Computed values

Calculations on one Zn atom on free-standing monolayer 1H-WSe2 with two neighbouring Se vacancies in the upper face (where it lands from above) with r2SCAN+rVV10 (remark: this method missed its lab check) yield an atom height above the monolayer mid-plane of 1.67 angstrom. With r2SCAN+rVV10, we obtain for K single atom + V_Se(top) in free-standing 1T-PtSe₂ monolayer (at the energy maximum along the penetration reaction coordinate) an atom height above the monolayer mid-plane of -0.92 angstrom, a Bader charge on the K atom of 0.77 e, a μ_K (Hirshfeld) of 0.01 Bohr magnetons, a spin moment of the whole cell (N↑ − N↓) of 1 Bohr magnetons, a shortest K-Se distance of 2.88 angstrom and a shortest K-Pt distance of 2.89 angstrom. Calculations on Ti single atom on suspended monolayer h-BN with a single V_N defect (adsorption site on approach from below) with r2SCAN+rVV10 (remark: this method missed its lab check) yield an atom height above the monolayer mid-plane of -1.81 angstrom. With r2SCAN+rVV10, we obtain for single Mo atom on freestanding monolayer 1H-MoTe₂ with an O_Te substitutional defect in the upper face (most stable binding configuration) an atom height above the monolayer mid-plane of -0.02 angstrom, a Bader charge on the Mo atom of 0.75 e, a μ_Mo (Hirshfeld) of 0.00 Bohr magnetons, a spin moment of the whole cell (N↑ − N↓) of 0 Bohr magnetons, a shortest Mo-O distance of 2.18 angstrom and a shortest Mo-Mo distance of 2.52 angstrom. Calculations on single Ti atom on Se-deficient freestanding monolayer GaSe, one Se atom removed from the top surface (adsorption site on approach from below) with r2SCAN+rVV10 (remark: this method missed its lab check) yield an atom height above the monolayer mid-plane of -3.49 angstrom. With r2SCAN+rVV10, we obtain for Mn single atom + V_Se(top) in free-standing 1T-PtSe₂ monolayer (adsorption site on approach from below) (remark: this method missed its lab check) an atom height above the monolayer mid-plane of -1.50 angstrom. Calculations on 1H-MoSe₂ monolayer, free-standing, with one top-side Se point vacancy and one Hf atom (at the energy maximum along the penetration reaction coordinate) with r2SCAN+rVV10 (remark: the highest hop lies on one face, not in the crossing) yield an atom height above the monolayer mid-plane of -2.71 angstrom, a Bader charge on the Hf atom of 1.42 e, a μ_Hf (Hirshfeld) of 0.62 Bohr magnetons, a spin moment of the whole cell (N↑ − N↓) of 2 Bohr magnetons, a shortest Hf-Se distance of 2.38 angstrom and a shortest Hf-Mo distance of 3.18 angstrom. Calculations on one V atom on free-standing monolayer 1H-MoS2 with O in place of one S of the upper face (at the transition state for passing through) with r2SCAN+rVV10 yield an atom height above the monolayer mid-plane of -0.23 angstrom, a Bader charge on the V atom of 1.27 e, a μ_V (Hirshfeld) of 0.08 Bohr magnetons, a spin moment of the whole cell (N↑ − N↓) of 1 Bohr magnetons, a shortest V-O distance of 2.15 angstrom and a shortest V-S distance of 2.29 angstrom. Calculations on 1H-NbS₂ monolayer, free-standing, with one top-side S point vacancy and one Rh atom (adsorption site on approach from below) with rev-vdW-DF2 (remark: the same calculation in r2SCAN+rVV10 missed its lab check) yield an atom height above the monolayer mid-plane of -1.98 angstrom. With r2SCAN+rVV10, we obtain for one Pd atom on free-standing monolayer 1H-WSe2 with O in place of one Se of the upper face (at the transition state for passing through) an atom height above the monolayer mid-plane of -0.09 angstrom, a Bader charge on the Pd atom of -0.23 e, a μ_Pd (Hirshfeld) of 0.01 Bohr magnetons, a spin moment of the whole cell (N↑ − N↓) of 0 Bohr magnetons, a shortest Pd-Se distance of 2.40 angstrom and a shortest Pd-W distance of 2.44 angstrom. With r2SCAN+rVV10, we obtain for one Ru atom on free-standing monolayer 1H-WS2 with O in place of one S of the upper face (at the transition state for passing through) an atom height above the monolayer mid-plane of -0.22 angstrom, a Bader charge on the Ru atom of 0.21 e, a μ_Ru (Hirshfeld) of 0.00 Bohr magnetons, a spin moment of the whole cell (N↑ − N↓) of 0 Bohr magnetons, a shortest Ru-S distance of 2.25 angstrom and a shortest Ru-W distance of 2.33 angstrom. With r2SCAN+rVV10, we obtain for one Pt atom on substrate-free monolayer 1H-MoS₂ with a Mo-centred vacancy including three of its first-shell S atoms (cut from the top face) (at the energy maximum along the penetration reaction coordinate) an atom height above the monolayer mid-plane of 1.26 angstrom, a Bader charge on the Pt atom of -0.16 e, a μ_Pt (Hirshfeld) of 0.00 Bohr magnetons, a spin moment of the whole cell (N↑ − N↓) of 0 Bohr magnetons, a shortest Pt-S distance of 2.27 angstrom and a shortest Pt-Mo distance of 2.68 angstrom. Calculations on single Bi atom on freestanding monolayer 1H-WSe₂ with a V_W defect (as adsorbed, incident from above) with r2SCAN+rVV10 (remark: this method missed its lab check) yield an atom height above the monolayer mid-plane of 2.84 angstrom. Calculations on one K atom on free-standing monolayer h-BN with a 21.8° tilt boundary of pentagons and heptagons, with N-N bonds (at the transition state for passing through) with r2SCAN+rVV10 yield an atom height above the monolayer mid-plane of -0.19 angstrom, a Bader charge on the K atom of 0.79 e, a μ_K (Hirshfeld) of 0.06 Bohr magnetons, a spin moment of the whole cell (N↑ − N↓) of 1 Bohr magnetons, a shortest K-N distance of 2.26 angstrom and a shortest K-B distance of 2.50 angstrom. Calculations on 1H-WSe₂ monolayer, free-standing, with one top-side Se point vacancy and one Ir atom (as adsorbed, incident from above) with r2SCAN+rVV10 (remark: this method missed its lab check) yield an atom height above the monolayer mid-plane of 1.60 angstrom. Calculations on one Pt atom on free-standing monolayer 1T-PtSe2 with one Se vacancy in the upper face (at the transition state for passing through) with r2SCAN+rVV10 yield an atom height above the monolayer mid-plane of -0.20 angstrom, a Bader charge on the Pt atom of -0.01 e, a μ_Pt (Hirshfeld) of 0.00 Bohr magnetons, a spin moment of the whole cell (N↑ − N↓) of 0 Bohr magnetons, a shortest Pt-Pt distance of 2.49 angstrom and a shortest Pt-Se distance of 2.50 angstrom. With r2SCAN+rVV10, we obtain for one Bi atom on substrate-free monolayer 1H-WS₂ with a W-centred vacancy including three of its first-shell S atoms (cut from the top face) (at the energy maximum along the penetration reaction coordinate) an atom height above the monolayer mid-plane of -1.14 angstrom, a Bader charge on the Bi atom of 0.67 e, a μ_Bi (Hirshfeld) of 0.13 Bohr magnetons, a spin moment of the whole cell (N↑ − N↓) of 1 Bohr magnetons, a shortest Bi-S distance of 2.57 angstrom and a shortest Bi-W distance of 2.79 angstrom. Calculations on 1H-NbS₂ monolayer, free-standing, with one top-side S point vacancy and one Sc atom (at the energy maximum along the penetration reaction coordinate) with rev-vdW-DF2 yield an atom height above the monolayer mid-plane of 1.01 angstrom, a Bader charge on the Sc atom of 1.64 e, a μ_Sc (Hirshfeld) of 0.00 Bohr magnetons, a spin moment of the whole cell (N↑ − N↓) of 0 Bohr magnetons, a shortest Sc-S distance of 2.43 angstrom and a shortest Sc-Nb distance of 3.16 angstrom. Calculations on 1H-TaS₂ monolayer, free-standing, with one top-side S point vacancy and one Cr atom (adsorption site on approach from below) with rev-vdW-DF2 (remark: the same calculation in r2SCAN+rVV10 missed its lab check) yield an atom height above the monolayer mid-plane of -2.10 angstrom. With r2SCAN+rVV10, we obtain for 1H-WS₂ monolayer, free-standing, with one top-side S point vacancy and one K atom (adsorption site on approach from below) (remark: this method missed its lab check) an atom height above the monolayer mid-plane of -4.03 angstrom. Calculations on Ag single atom on suspended monolayer h-BN with a single V_N defect (as adsorbed, incident from above) with r2SCAN+rVV10 (remark: this method missed its lab check) yield an atom height above the monolayer mid-plane of 2.09 angstrom. With r2SCAN+rVV10, we obtain for one Ni atom on free-standing monolayer h-BN with a single N vacancy (where it lands from above) (remark: this method missed its lab check) an atom height above the monolayer mid-plane of 1.32 angstrom. Calculations on 1H-WSe₂ monolayer, free-standing, with one top-side Se point vacancy and one Ti atom (at the energy maximum along the penetration reaction coordinate) with r2SCAN+rVV10 yield an atom height above the monolayer mid-plane of 0.41 angstrom, a Bader charge on the Ti atom of 1.30 e, a μ_Ti (Hirshfeld) of 0.16 Bohr magnetons, a spin moment of the whole cell (N↑ − N↓) of 0 Bohr magnetons, a shortest Ti-Se distance of 2.40 angstrom and a shortest Ti-W distance of 2.48 angstrom. With r2SCAN+rVV10, we obtain for one Na atom on free-standing monolayer 1H-MoS2 with a vacancy of one Mo and three of its S neighbours (cut from the upper face) (where it lands from below) (remark: this method missed its lab check) an atom height above the monolayer mid-plane of -2.80 angstrom.